First-principles data

MACE-MPA-0 (machine-learned potential) gives trigonal rubidium potassium silver telluride RbKAg2Te2 (P-3m1, No. 164) (remark: without LO-TO splitting) a highest-frequency Γ mode without LO–TO splitting of 136 cm-1. PET-MAD-S 1.6+D3(BJ) (machine-learned potential) predicts that YPSe4 (P-1) (remark: without LO-TO splitting) has a highest-frequency Γ mode without LO–TO splitting of 474 cm-1. DFT-PBEsol predicts that tetragonal Sn2Si3C2Ge3 (I-4m2, No. 119) (remark: without LO-TO splitting) has a highest-frequency Γ mode without LO–TO splitting of 570 cm-1. PET-MAD-S 1.6 (machine-learned potential) gives rhombohedral potassium indium hydride KInH (R-3m, No. 166) (remark: without LO-TO splitting) a highest-frequency Γ mode without LO–TO splitting of 1275 cm-1.